{"compound": "Y2Cu2Ge3", "space_group": "Cmcm", "system": "spin-orbit: if heavy", "method": "phonons alone in r2SCAN, at 300 K", "ρ_ph(300 K) [μΩ·cm]": 57.58, "r2SCAN electron mean free path at room temperature, including any spin-orbit correction [nm]": 4.5}
{"compound": "Zn3Sr4Si5", "space_group": "P6_3/mmc", "system": "spin-orbit: if heavy", "method": "phonons alone in r2SCAN, at 300 K", "ρ_ph(300 K) [μΩ·cm]": 89.99, "r2SCAN electron mean free path at room temperature, including any spin-orbit correction [nm]": 5.8}
{"compound": "Ti4CO", "space_group": "I-4m2", "system": "spin-orbit: if heavy", "method": "phonons alone in r2SCAN, at 300 K", "ρ_ph(300 K) [μΩ·cm]": 64.47, "r2SCAN electron mean free path at room temperature, including any spin-orbit correction [nm]": 3.3}
{"compound": "Re2W3Ta2", "space_group": "I4/mmm", "system": "spin-orbit: if heavy", "method": "the Boltzmann equation for a metal (on r2SCAN's electron-phonon coupling, with PBEsol's spin-orbit correction)", "ρ_ph(300 K) [μΩ·cm]": 25.15, "ρ_ph(300 K) along the best-conducting direction (r2SCAN, SOC-corrected where applicable) [μΩ·cm]": 21.82, "resistivity along the most resistive direction divided by that along the least resistive (r²SCAN, any spin-orbit correction included)": 1.66, "r2SCAN electron mean free path at room temperature, including any spin-orbit correction [nm]": 10.4, "τ_Drude (300 K, r2SCAN, SOC-corrected where applicable) [fs]": 11.8, "r2SCAN square-wire resistivity ρ (w = 8 nm, T = 300 K, any SOC correction included) [μΩ·cm]": 45.0}
{"compound": "La4SrTe5", "space_group": "I4/m", "system": "spin-orbit: if heavy", "method": "the Boltzmann equation for a metal (on r2SCAN's electron-phonon coupling, with PBEsol's spin-orbit correction)", "ρ_ph(300 K) [μΩ·cm]": 35.21, "ρ_ph(300 K) along the best-conducting direction (r2SCAN, SOC-corrected where applicable) [μΩ·cm]": 28.51, "resistivity along the most resistive direction divided by that along the least resistive (r²SCAN, any spin-orbit correction included)": 1.40, "r2SCAN electron mean free path at room temperature, including any spin-orbit correction [nm]": 5.9, "τ_Drude (300 K, r2SCAN, SOC-corrected where applicable) [fs]": 9.1, "r2SCAN square-wire resistivity ρ (w = 8 nm, T = 300 K, any SOC correction included) [μΩ·cm]": 40.2}
{"compound": "In3Nb13", "space_group": "Fm-3", "system": "spin-orbit: if heavy", "method": "phonons alone in r2SCAN, at 300 K", "ρ_ph(300 K) [μΩ·cm]": 142.23, "r2SCAN electron mean free path at room temperature, including any spin-orbit correction [nm]": 1.2}
{"compound": "Sc3Rh4Cu", "space_group": "P4/mmm", "system": "spin-orbit: if heavy", "method": "phonons alone in r2SCAN, at 300 K", "ρ_ph(300 K) [μΩ·cm]": 11.80, "r2SCAN electron mean free path at room temperature, including any spin-orbit correction [nm]": 12.5}
{"compound": "Nb3C2", "space_group": "R-3m", "system": "spin-orbit: if heavy", "method": "phonons alone in r2SCAN, at 300 K", "ρ_ph(300 K) [μΩ·cm]": 17.07, "300 K mean free path of conduction electrons [nm]": 7.6}
{"compound": "Co5Fe11", "space_group": "Pm-3m", "method": "phonons alone in PBEsol, with the spins held in order, at 300 K", "ρ_ph(300 K) [μΩ·cm]": 3.43, "mean free path of conduction electrons at room temperature limited by lattice vibrations alone [nm]": 42.4}
{"compound": "ZnCoMg", "space_group": "P-4m2", "method": "phonons alone in PBEsol, with the spins held in order, at 300 K", "ρ_ph(300 K) [μΩ·cm]": 16.89, "mean free path of conduction electrons at room temperature limited by lattice vibrations alone [nm]": 14.5}
{"compound": "ZrScN2", "space_group": "R-3m", "system": "spin-orbit: if heavy", "method": "phonons alone in r2SCAN, at 300 K", "ρ_ph(300 K) [μΩ·cm]": 13.28, "r2SCAN electron mean free path at room temperature, including any spin-orbit correction [nm]": 8.1}
{"compound": "HfY3N4", "space_group": "C2/m", "system": "spin-orbit: if heavy", "method": "the Boltzmann equation for a metal (on r2SCAN's electron-phonon coupling, with PBEsol's spin-orbit correction)", "ρ_ph(300 K) [μΩ·cm]": 15.90, "ρ_ph(300 K) along the best-conducting direction (r2SCAN, SOC-corrected where applicable) [μΩ·cm]": 15.59, "resistivity along the most resistive direction divided by that along the least resistive (r²SCAN, any spin-orbit correction included)": 1.04, "r2SCAN electron mean free path at room temperature, including any spin-orbit correction [nm]": 13.0, "τ_Drude (300 K, r2SCAN, SOC-corrected where applicable) [fs]": 14.3, "r2SCAN square-wire resistivity ρ (w = 8 nm, T = 300 K, any SOC correction included) [μΩ·cm]": 37.3}
{"compound": "Sc2NaS3", "space_group": "P-3m1", "system": "spin-orbit: if heavy", "method": "phonons alone in r2SCAN, at 300 K", "ρ_ph(300 K) [μΩ·cm]": 57.66, "r2SCAN electron mean free path at room temperature, including any spin-orbit correction [nm]": 4.6}
{"compound": "Ga2InY2", "space_group": "P4/mbm", "system": "spin-orbit: if heavy", "method": "phonons alone in r2SCAN, at 300 K", "ρ_ph(300 K) [μΩ·cm]": 48.70, "r2SCAN electron mean free path at room temperature, including any spin-orbit correction [nm]": 4.4}
{"compound": "CuNi2B", "space_group": "Cmcm", "system": "spin-orbit: if heavy", "method": "phonons alone in r2SCAN, at 300 K", "ρ_ph(300 K) [μΩ·cm]": 10.98, "r2SCAN electron mean free path at room temperature, including any spin-orbit correction [nm]": 8.1}
{"compound": "Ga2CaLi3", "space_group": "Cmcm", "system": "spin-orbit: if heavy", "method": "phonons alone in r2SCAN, at 300 K", "ρ_ph(300 K) [μΩ·cm]": 41.30, "r2SCAN electron mean free path at room temperature, including any spin-orbit correction [nm]": 4.5}
{"compound": "FeNi7", "space_group": "P4/mmm", "method": "phonons alone in PBEsol, with the spins held in order, at 300 K", "ρ_ph(300 K) [μΩ·cm]": 2.03, "mean free path of conduction electrons at room temperature limited by lattice vibrations alone [nm]": 69.5}
{"compound": "Sc5SiSe5", "space_group": "Cm", "system": "spin-orbit: if heavy", "method": "phonons alone in r2SCAN, at 300 K", "ρ_ph(300 K) [μΩ·cm]": 29.61, "r2SCAN electron mean free path at room temperature, including any spin-orbit correction [nm]": 11.2}
{"compound": "Zr8ON4", "space_group": "P-4m2", "system": "spin-orbit: if heavy", "method": "phonons alone in r2SCAN, at 300 K", "ρ_ph(300 K) [μΩ·cm]": 82.85, "r2SCAN electron mean free path at room temperature, including any spin-orbit correction [nm]": 2.5}
{"compound": "Hf2NbAl", "space_group": "P4/mmm", "system": "spin-orbit: if heavy", "method": "the Boltzmann equation for a metal (on r2SCAN's electron-phonon coupling, with PBEsol's spin-orbit correction)", "ρ_ph(300 K) [μΩ·cm]": 47.34, "ρ_ph(300 K) along the best-conducting direction (r2SCAN, SOC-corrected where applicable) [μΩ·cm]": 35.36, "resistivity along the most resistive direction divided by that along the least resistive (r²SCAN, any spin-orbit correction included)": 4.15, "r2SCAN electron mean free path at room temperature, including any spin-orbit correction [nm]": 2.3, "τ_Drude (300 K, r2SCAN, SOC-corrected where applicable) [fs]": 5.1, "r2SCAN square-wire resistivity ρ (w = 8 nm, T = 300 K, any SOC correction included) [μΩ·cm]": 43.4}
{"compound": "GaCo5Mn6", "space_group": "Cmmm", "method": "phonons alone in PBEsol, with the spins held in order, at 300 K", "ρ_ph(300 K) [μΩ·cm]": 26.38}
{"compound": "Ti4ON", "space_group": "Fdd2", "system": "spin-orbit: if heavy", "method": "phonons alone in r2SCAN, at 300 K", "ρ_ph(300 K) [μΩ·cm]": 45.79, "r2SCAN electron mean free path at room temperature, including any spin-orbit correction [nm]": 4.0}
{"compound": "Zn3MgY2", "space_group": "P-3m1", "system": "spin-orbit: if heavy", "method": "phonons alone in r2SCAN, at 300 K", "ρ_ph(300 K) [μΩ·cm]": 33.92, "r2SCAN electron mean free path at room temperature, including any spin-orbit correction [nm]": 4.1}
{"compound": "Sn3Te4", "space_group": "R-3m", "system": "spin-orbit: if heavy", "method": "the Boltzmann equation for a metal (on r2SCAN's electron-phonon coupling, with PBEsol's spin-orbit correction)", "ρ_ph(300 K) [μΩ·cm]": 98.33, "ρ_ph(300 K) along the best-conducting direction (r2SCAN, SOC-corrected where applicable) [μΩ·cm]": 80.36, "resistivity along the most resistive direction divided by that along the least resistive (r²SCAN, any spin-orbit correction included)": 2.21, "r2SCAN electron mean free path at room temperature, including any spin-orbit correction [nm]": 3.4, "τ_Drude (300 K, r2SCAN, SOC-corrected where applicable) [fs]": 6.2, "r2SCAN square-wire resistivity ρ (w = 8 nm, T = 300 K, any SOC correction included) [μΩ·cm]": 106.1}
{"compound": "Pd6La2Sb", "space_group": "R-3m", "system": "spin-orbit: if heavy", "method": "the Boltzmann equation for a metal (on r2SCAN's electron-phonon coupling, with PBEsol's spin-orbit correction)", "ρ_ph(300 K) [μΩ·cm]": 56.28, "ρ_ph(300 K) along the best-conducting direction (r2SCAN, SOC-corrected where applicable) [μΩ·cm]": 42.41, "resistivity along the most resistive direction divided by that along the least resistive (r²SCAN, any spin-orbit correction included)": 1.59, "r2SCAN electron mean free path at room temperature, including any spin-orbit correction [nm]": 3.8, "τ_Drude (300 K, r2SCAN, SOC-corrected where applicable) [fs]": 7.9, "r2SCAN square-wire resistivity ρ (w = 8 nm, T = 300 K, any SOC correction included) [μΩ·cm]": 61.5}
{"compound": "TiTaN", "space_group": "P4/nmm", "system": "spin-orbit: if heavy", "method": "the Boltzmann equation for a metal (on r2SCAN's electron-phonon coupling, with PBEsol's spin-orbit correction)", "ρ_ph(300 K) [μΩ·cm]": 38.36, "ρ_ph(300 K) along the best-conducting direction (r2SCAN, SOC-corrected where applicable) [μΩ·cm]": 30.98, "resistivity along the most resistive direction divided by that along the least resistive (r²SCAN, any spin-orbit correction included)": 2.37, "r2SCAN electron mean free path at room temperature, including any spin-orbit correction [nm]": 5.1, "τ_Drude (300 K, r2SCAN, SOC-corrected where applicable) [fs]": 11.4, "r2SCAN square-wire resistivity ρ (w = 8 nm, T = 300 K, any SOC correction included) [μΩ·cm]": 47.5}
{"compound": "Zr3N", "space_group": "P6_322", "system": "spin-orbit: if heavy", "method": "phonons alone in r2SCAN, at 300 K", "ρ_ph(300 K) [μΩ·cm]": 56.20, "r2SCAN electron mean free path at room temperature, including any spin-orbit correction [nm]": 7.0}
{"compound": "ZnNiY2Si2", "space_group": "P-6m2", "system": "spin-orbit: if heavy", "method": "phonons alone in r2SCAN, at 300 K", "ρ_ph(300 K) [μΩ·cm]": 71.14, "r2SCAN electron mean free path at room temperature, including any spin-orbit correction [nm]": 3.8}
{"compound": "InCdNa2", "space_group": "Pmma", "system": "spin-orbit: if heavy", "method": "phonons alone in r2SCAN, at 300 K", "ρ_ph(300 K) [μΩ·cm]": 20.70, "r2SCAN electron mean free path at room temperature, including any spin-orbit correction [nm]": 9.7}
{"compound": "ScCoNiSi3", "space_group": "I4/mmm", "system": "spin-orbit: if heavy", "method": "phonons alone in r2SCAN, at 300 K", "ρ_ph(300 K) [μΩ·cm]": 38.02, "r2SCAN electron mean free path at room temperature, including any spin-orbit correction [nm]": 4.6}
{"compound": "Y2PPo", "space_group": "I4_1/amd", "system": "spin-orbit: if heavy", "method": "the Boltzmann equation for a metal (on r2SCAN's electron-phonon coupling, with PBEsol's spin-orbit correction)", "ρ_ph(300 K) [μΩ·cm]": 47.03, "ρ_ph(300 K) along the best-conducting direction (r2SCAN, SOC-corrected where applicable) [μΩ·cm]": 41.65, "resistivity along the most resistive direction divided by that along the least resistive (r²SCAN, any spin-orbit correction included)": 1.52, "r2SCAN electron mean free path at room temperature, including any spin-orbit correction [nm]": 5.0, "τ_Drude (300 K, r2SCAN, SOC-corrected where applicable) [fs]": 7.3, "r2SCAN square-wire resistivity ρ (w = 8 nm, T = 300 K, any SOC correction included) [μΩ·cm]": 56.3}
{"compound": "Ni9Mn2Nb", "space_group": "P4/mmm", "method": "phonons alone in PBEsol, with the spins held in order, at 300 K", "ρ_ph(300 K) [μΩ·cm]": 26.56, "mean free path of conduction electrons at room temperature limited by lattice vibrations alone [nm]": 6.3}